Calculated properties

GGA-PBEsol gives D022-Mn₃Ga in I4/mmm (uniaxial strain ∥ [001]: +1%) a cell volume per atom of 12.0 A^3/atom.

HSE gives Hf1 N1 Ti2 in Cmmm (remark: without LO-TO splitting) a top zone-centre optical mode of 655 1/cm.

DFT-LDA gives Ge4 Ta3 Ti1 Zr4 in I4̄2m a cell volume per atom of 17.6 A^3/atom.

HSE12 gives Au1 Lu3 O6 in P1̄ a cell volume per atom of 12.9 A^3/atom.

r²SCAN+D3(BJ) gives Bi2Se2BrCl in Pm a cell volume per atom of 31.1 A^3/atom.

r²SCAN gives In3 N1 Sb2 in I4̄m2 a min. optical phonon freq. at Γ (imag. as negative) of 28.56 1/cm.

HSE gives SrAg6F8 in R-3 (+1.5% uniaxial strain along [1-100]) a calculated Eg^dir of 2.466 eV.

GGA-PBEsol gives Br3 K2 Na1 in I4/mmm (remark: without LO-TO splitting) a top zone-centre optical mode of 138 1/cm.